Simulation summary

rev-vdW-DF2 run on MgSn3O4 (P4mm) finished: E_form = -1.69 eV per atom
DFT-PBEsol run on B₁₃O₂ (R3̄m) finished: E_form = -0.10 eV per atom
PET-OMat-S (machine-learned potential) run on EuAuZn₂Ge (I4mm) finished: E_form = -0.51 eV per atom
DFT (LDA) run on Zn₆S₃SeTe₂ (Cm) (remark: doubtful: it includes the strain energy of another functional's geometry) finished: E_form = -0.56 eV per atom
DFT-r2SCAN run on MgCo2F6 (P-31m) (remark: doubtful: it relaxed to a cell whose proportions differ from the given one's by over 8%) finished: E_form = -2.78 eV per atom
r2SCAN+D3(BJ) run on Ba₂Ag₂O₂Se (Immm) (remark: doubtful: it includes the strain energy of another functional's geometry) finished: E_form = -1.56 eV per atom
RPA@PBEsol run on Mn₃Si (Fm3̄m) (remark: doubtful: it includes the strain energy of another functional's geometry) finished: E_form = -0.32 eV per atom [experimental value: formation enthalpy -137 kJ/mol, or -0.356 eV/atom (298 K)]
DFT-r2SCAN run on ordered In₀.₄Ga₀.₆As₀.₈Sb₀.₂ (R3m) finished: E_form = -0.35 eV per atom
DFT-PBEsol run on Zr₄RuNi (P4/mmm) finished: E_form = -0.33 eV per atom
DFT-PBEsol run on Ta₃TiV₂Pt₂ (I4mm) finished: E_form = -0.38 eV per atom
RPA@PBEsol run on Mn2Ti2CSi2 (I4/mmm) (remark: doubtful: it includes the strain energy of another functional's geometry) finished: E_form = -0.46 eV per atom
SevenNet-l3i5 (machine-learned potential) run on Sr2Au3AlSi4 (P-4m2) finished: E_form = -0.50 eV per atom
DFT-r2SCAN run on RhCo4Ga5 (P4/mmm) (remark: doubtful) finished: E_form = -0.29 eV per atom
optB88-vdW run on ReW2S2Se4 (P3m1) (remark: doubtful: it includes the strain energy of another functional's geometry) finished: E_form = -0.53 eV per atom
DFT-r2SCAN run on InGaP2 (R3m), R3m order with 25% unlike pairs finished: E_form = -0.40 eV per atom
PET-MAD-S 1.6 (machine-learned potential) run on Ti₁₅In₆Bi₂As (Fmmm) finished: E_form = -0.25 eV per atom
DFT-r2SCAN run on Mg6ZnGa2 (P-62m) finished: E_form = -0.12 eV per atom
DFT-PBEsol run on TiCu4Al3 (P4/mmm) finished: E_form = -0.18 eV per atom
DFT (LDA) run on Ta₃Ru₂ (R3̄m) (remark: doubtful: it includes the strain energy of another functional's geometry) finished: E_form = 0.22 eV per atom
DFT-PBEsol run on BaLi₂O₂ (I4₁/amd) finished: E_form = -1.99 eV per atom
DFT-PBEsol run on Pb₃HgS₄ (P4/mmm) finished: E_form = -0.41 eV per atom
WC run on BaCu₂O₂ (I4₁/amd) finished: E_form = -1.41 eV per atom
DFT-PBEsol run on ordered Al₀.₅Ga₁.₅Se₂Te (Cm) finished: E_form = -0.49 eV per atom
DFT-r2SCAN run on GeSn3 (Pmmn) finished: E_form = 0.03 eV per atom